Computed values

r²SCAN predicts that Li2Hf2NbN5 (P-1) (no spin) has an average volume per atom of 11.0 Å³ per atom.

r²SCAN gives Y3MgSn2 (#11) an average volume per atom of 27.4 Å³ per atom.

r²SCAN predicts that Nd2TiVO6 (P4/mnc) (remark: 4f moments left out) has a site magnetic moment (max.) of 1.77 Bohr magnetons, a magnetisation μ_0M of 0.00 T, a modulus of the electron spin polarization P(E_F) of 0.00 % and an energy advantage of parallel spin alignment over the best alternative arrangement of -119.3 meV per magnetic atom.

r²SCAN gives MnP2 (#58) a calculated band gap of 0.00 eV.